Calculated properties

tetragonal CaZn₂Ge₂ (No. 139) | r2SCAN | calculated band gap 0.00 eV
orthorhombic Hf₃₆NiSi₁₇C₁₈ (No. 38), no spin | r2SCAN | calculated band gap 0.00 eV
orthorhombic NaScSnO₄ (No. 26) | DD-r²SCANH with spin-orbit coupling | calculated band gap 5.83 eV
trigonal CsLu₃Cu₂Te₆ (No. 164) | HSE06 | calculated band gap 0.43 eV
CaCuSn3 (I4mm) | r²SCAN+rVV10 | calculated band gap 0.00 eV
cubic TiV₃N₄ (No. 221), no spin | r2SCAN | calculated band gap 0.00 eV
tetragonal PbZrO₄ (No. 88) | HSE06 | calculated band gap 2.94 eV
tetragonal TlPO₃ (No. 114) | DD-RSH-CAM with spin-orbit coupling | calculated band gap 5.62 eV
monoclinic C₂Te₂F₆ (No. 14) | HSE06 | calculated band gap 3.43 eV
rhombohedral Sr₃MoO₆ (No. 148) | HSE06 | calculated band gap 3.92 eV
Ga4GeC4 (P63mc) | HSE06 | calculated band gap 1.51 eV
triclinic BaCdAs₂O₇ (No. 2) | HSE06 | calculated band gap 4.66 eV
tetragonal Li₄HfTe₄ (No. 121) | HSE06 | calculated band gap 2.87 eV
cubic spinel ZnIn₂O₄ | HSE06 | calculated band gap 2.95 eV
orthorhombic Li₂MgSiSe₄ (No. 31) | r²SCAN+rVV10 | calculated band gap 3.01 eV
trigonal Na₂GeTeO₆ (No. 163) | HSE06 | calculated band gap 4.86 eV
ZnPo (F-43m) | HSE06 | calculated band gap 0.42 eV
orthorhombic CuGeAsTe (No. 29) | r²SCANh | calculated band gap 0.37 eV
Gd2MgIrO6 (P21/c) | HSE06 | calculated band gap 1.36 eV
PdIn7Se20 (P1) | r²SCAN+rVV10 | calculated band gap 0.55 eV
BiIn28Ga3O48 (P-1) | G0W0 with spin-orbit coupling | calculated band gap 2.02 eV
melilite-type La₂Be₂GeO₇ | DD-r²SCANH with spin-orbit coupling | calculated band gap 7.25 eV
hexagonal Al₂C (No. 194) | r2SCAN | calculated band gap 0.07 eV
monoclinic Ga₂Si₂O₇ (No. 15) | HSE06 | calculated band gap 6.06 eV